Simulation summary

r²SCAN+rVV10 gives PtSe₁₀Sn₄ (space group P3̄m1) ([112̄0] axis strained uniaxially by +2%) an energy relative to the unstrained cell of 3.148 meV/atom and a uniaxial stress, positive in tension of 1.939 GPa.